Simulation summary

BrI3Nb (P-1) / HSE06 / computed band gap 1.44 eV
Li5NO (P6_3/mmc) / HSE06 / computed band gap 3.72 eV
CuNdS2 (P2_1/c) / HSE06 (remark: 4f levels left out) / computed band gap 2.07 eV
Al3CuPt2Zr3 (P-62m) / r²SCAN / computed band gap 0.00 eV